r2SCAN+rVV10 run on TiO2 with an amorphous structure, reaction Ti-O + HF → Ti-F + H-O of one molecule with one Ti-O bond, product state for one 1.78 Å Ti–O bond chosen for a low-energy transition state, attacked Ti bonded to 5 O, leaving O bonded to 2 Ti with a bond angle of 131° (remark: a learned potential made the glass; other bonds change too; the attacked bond doesn't fully break) finished: distance from the attacked Ti to the leaving O = 1.96 Å, distance from the attacked Ti to the molecule's F = 1.92 Å, distance from the molecule's F to the transferred H = 3.24 Å, distance from the leaving O to the transferred H = 0.98 Å